Calculated properties

Within HSE06 hybrid DFT, RuTa2 (space group P4/mmm) is found to have an E_f of -0.42 eV per atom.

Cu2SnSr (space group R-3m) was studied in DFT-LDA (remark: doubtful: it includes the strain energy of another functional's geometry), where its E_f equals -0.25 eV per atom.

AgLaMg5 (space group P4/mmm) was studied in HSE06 hybrid DFT, where its E_f equals -0.10 eV per atom.

BeHg4Se2Te3 (space group Imm2) was studied in r2SCAN meta-GGA, where its E_f equals -0.25 eV per atom.

Rb2NaAgTiS4 (space group C222) was studied in DFT (PBEsol), where its E_f equals -1.16 eV per atom.

HfMoSi (space group Fmmm) was studied in vdW-DF3-opt2, where its E_f equals -0.48 eV per atom.

Within TM, HfRuY4 (space group P4/mmm) is found to have an E_f of -0.04 eV per atom.

Within RPA@r²SCAN, B4N3P (space group Imm2) is found to have an E_f of -0.69 eV per atom.

CuGeSr2 (space group Amm2) was studied in rSCAN (remark: doubtful: it includes the strain energy of another functional's geometry), where its E_f equals -0.37 eV per atom.

ordered CsK0.5Rb0.5Te (space group P-4m2) was studied in MACE-MPA-0 (machine-learned potential), where its E_f equals -1.03 eV per atom.

Within PET-OMAD-S (machine-learned potential), Ge4Sn3 (space group R-3m) is found to have an E_f of 0.04 eV per atom.

Within DFT (PBEsol), KMnO2 (space group P2/c) is found to have an E_f of -1.67 eV per atom.

Within PET-OMat-S (machine-learned potential), MoRh3Zn2 (space group P4/mmm) is found to have an E_f of -0.32 eV per atom.

Within HSE06 hybrid DFT, ZrPd5 (space group Cmmm) is found to have an E_f of -0.76 eV per atom.

Within DFT (PBEsol), AcAgPb2Se4 (space group I4/mmm) is found to have an E_f of -0.85 eV per atom.

Within r²SCAN+rVV10, CuMnO6Sr4 (space group C2/m) is found to have an E_f of -2.56 eV per atom.